Computed values

Formula	Theory	Result
AlxGa1−xAs (x = 0.5625)/In0.25Al0.625Ga0.125As (substrate: GaAs(001))	HSE06 + spin-orbit coupling	E_c(In0.25Al0.625Ga0.125As) - E_c(Al0.5625Ga0.4375As) -0.0958 eV; E_v(Al0.5625Ga0.4375As) - E_v(In0.25Al0.625Ga0.125As) -0.0719 eV; calculated bandgap of Al0.5625Ga0.4375As 1.96 eV; calculated bandgap of In0.25Al0.625Ga0.125As 1.79 eV
InP/InxGa1−xP (x = 0.75) (substrate: InP(001))	HSE06 + spin-orbit coupling	E_c(In0.75Ga0.25P) - E_c(InP) 0.0430 eV; E_v(InP) - E_v(In0.75Ga0.25P) -0.0897 eV; calculated bandgap of InP 1.38 eV; calculated bandgap of In0.75Ga0.25P 1.34 eV